[HSE06+SOC] MgSn2F6 [P21/c], holes: Seebeck coefficient at 300 K and a carrier concentration of 1e+18 cm⁻³ = 732 uV/K, Seebeck coefficient at 300 K and a carrier concentration of 1e+19 cm⁻³ = 534 uV/K, Seebeck coefficient at 300 K and a carrier concentration of 1e+20 cm⁻³ = 338 uV/K, Seebeck coefficient at 300 K and a carrier concentration of 1e+21 cm⁻³ = 158 uV/K
[r2SCAN+SOC] La2Ti2O5S2 [I4/mmm, no. 139], mobile electrons (remark: The undoped crystal's own electrons and holes change the coefficient by 10 μV/K or more up to 10¹⁸ per cm³ at 900 K, and the second set's often at heavier doping and lower temperature too. Those values hang on the gap, and on giving electrons and holes the same relaxation time. r2SCAN usually makes a gap too narrow. HSE06 gives these bands a gap of 1.98 eV): Seebeck coefficient at 300 K and a carrier concentration of 1e+18 cm⁻³ = -568 uV/K, Seebeck coefficient at 300 K and a carrier concentration of 1e+19 cm⁻³ = -370 uV/K, Seebeck coefficient at 300 K and a carrier concentration of 1e+20 cm⁻³ = -178 uV/K, Seebeck coefficient at 300 K and a carrier concentration of 1e+21 cm⁻³ = -32 uV/K